Task: estimate the ωB97M-V//ωB97X-D3(BJ) result for the gas-phase ion-pair formation e⁻ + S(OH)(OtBu) → S(OtBu)⁺ (as loosely held pieces) + OH⁻ + e⁻ (remark: not checked against measurements).
Answer: E$_{th}$ (thermochemical, 0 K) 9.28 eV

Q: What does r²SCAN give for Be on N's site in TaN [P-62m] (remark: not checked against measurements; may not be converged with the cell's size)?
A: The solution energy of Be relative to bulk Be and N$_{2}$ is 5.27 eV.

Task: estimate the r²SCAN molecular dynamics result for the recoil ejection of HfF from the surface of hydroxylated monoclinic HfO2(001), with 7.6 bridging OH per nm², then modified (added HF: 0.9 per nm²) (18.02 eV recoil of HfF as a whole along the outward surface normal, 6 Hf-O bonds to the surface, Hf 1.90 Å below the highest atom, 1.06 nm² cell, 0 K, single trajectory, departing fragment = kicked atoms plus any ligands still attached, minus any atoms that broke away) (remark: may be off, as the trajectory didn't conserve energy well).
Answer: departing fragment's kinetic energy normal to the surface at 276.21 fs 2.39 eV

Task: estimate the RPBE result for ZnO [P6$_{3}$mc, #186] (hexagonal wurtzite, compressive loading parallel to [2$\bar{1}$$\bar{1}$0], cell otherwise free to deform).
Answer: true compressive stress at 12% compression 16.3 GPa

Task: estimate the r²SCAN+rVV10 result for a Pca2_1 Hf$_{0.5}$Zr$_{0.5}$O$_{2}$(111) ferroelectric capacitor with Ir(111) electrodes under short-circuit boundary conditions (6 cation planes thick, ordered alloy, fcc Ir strained to fit the film, abrupt single-domain model, polarization counted from cubic fluorite, with 1/2 N added for each outermost cation at its top interface, polarized away from the top interface, at the interface that the polarization points away from) (remark: not checked against measurements).
Answer: interfacial Hf–Ir contact density (Hf in the film, Ir in the electrode) 8.8 per nm², closest Hf(film)···Ir(electrode) contact 3.34 angstrom, average Hf(film)–Ir(electrode) contact distance 3.54 angstrom, interfacial Zr–Ir contact density (Zr in the film, Ir in the electrode) 6.6 per nm², closest Zr(film)···Ir(electrode) contact 3.52 angstrom and average Zr(film)–Ir(electrode) contact distance 3.65 angstrom

Q: What does ωB97M-V/SMD//B3LYP-D4 give for Si-O cleavage by aqueous HO$_{2}$⁻ (O-O bond preserved) in a Si(OSiH$_{3}$)$_{3}$-OH cluster representing SiO$_{2}$ (associative pathway, 3 additional explicit waters, etchant concentration 1 mol/L) (remark: this method missed its lab check)?
A: The ΔG of the product complex vs. separated reactants (25 °C) is 15.8 kJ mol⁻¹.

Task: estimate the r²SCAN+rVV10 result for a free-standing (001) slab of monoclinic (P21/c) Hf$_{0.5}$Zr$_{0.5}$O$_{2}$ with 6 cation layers (Hf–Zr plane-alternated film, 2×1 periodicity, bare, 2 Ga_Hf and 1 V_O per cell of area 53 Å², dopants in the middle layers) (remark: not checked against measurements; the doped film is only metastable; its sign can depend on which middle layer the dopants took).
Answer: vacuum-level shift on doping at the face where the level was initially higher minus that at the face where it was initially lower -0.24 eV

Q: What does TASK on r²SCAN geometries give for InGaZnO4 (R3m) with Br on 1.56% of the O sites (7.7×10²⁰ cm⁻³) (crystal with Ga and Zn in separate layers, periodic array of neutral dopants, site beside 1 Ga and 3 Zn, at the undoped r2SCAN lattice, no spin-orbit coupling) (remark: the same calculation in HSE06 missed its lab check)?
A: The Burstein–Moss shift of the undoped host at the same electron concentration in the rigid-band approximation is 0.922 eV, the rigid-band electron optical effective mass of the undoped host at equal carrier density is 0.402 m0 and the unscreened Drude plasma frequency of the pure host with equivalent rigid-band electron doping is 1.62 eV.

Task: estimate the r²SCAN+rVV10 result for the band of the O-H stretch of weakly hydrogen-bonded OH bonded to Ga and In (one mode per cell) at the reacting site before the step O-Si(SiCl3)Cl2* + H2O → O-Si(SiCl3)Cl(OH)* + HCl (earlier: Si2Cl6 binds at O-H and loses Cl as HCl; SiCl3 = trichlorosilyl) on amorphous InGaZnO$_{4}$ slab bearing 6.9 OH per square nanometer of surface (1.2 nm² surface cell) (remark: one small patch, and a learned potential made the glass).
Answer: d$_{avg}$ of the bonds involved in the stretching mode 0.967 angstrom, interatomic force constant along the bond axis, from the Cartesian Hessian 47.2 eV/Å² and H···Cl H-bond distance 2.52 angstrom

Q: What does r²SCAN+rVV10 on rev-vdW-DF2 geometries give for an ordered monolayer of the phosphonic acid C11H25O3P (R-PO(OH)2 → RPO3H* + ½ H2, R = undecyl) on bare Pt(111) (remark: not checked against measurements; a small difference, which magnifies errors; at one density or more, includes a rearrangement of the surface)?
A: The ΔE per added molecule (4.28 → 5.00 molecules/nm², ΔE < 0 favorable) is -2.4 eV.

Q: What does DD-PBE0 on HSE06 geometries give for the complex formed by an interstitial H atom and a N vacancy defect in cubic BN (charge +1, spin 1/2, about C3v symmetry, nucleus: B with 1 H at 1.22 Å and 3 N at 1.54 Å, 1.22 Å from the atom with the most spin)?
A: The isotropic ¹¹B hyperfine coupling constant is 139 MHz, the axial part b of the boron-11 hyperfine tensor (where A∥ = a + 2b) is 19.1 MHz, the C$_{Q}$(¹¹B) is -0.66 MHz and the net unpaired spin inside the atomic Voronoi polyhedron is 0.132 electrons.

Q: What does optB88-vdW//rev-vdW-DF2 give for the reaction Si2Cl6* → 2 SiCl3* on Si-terminated NiSi2(111) precovered with 7.8 Cl per nm² (1.15 nm² cell) (remark: the same calculation in rev-vdW-DF2 missed its lab check on clean surfaces' barriers; only an estimate, as no saddle converged; the clean surface's value is doubtful; it binds differently on the clean surface)?
A: The transition-state energy relative to that on the clean surface, both referenced to the gas phase is 2.07 eV.